DFT results

an independent-particle absorption spectrum (r²SCAN, shifted to HSE06's gap) predicts that Cs₂InAlF₆ in Fm-3m (gap: HSE06, wavelength: 193, thickness: 500) has an Abbe number of 32.1.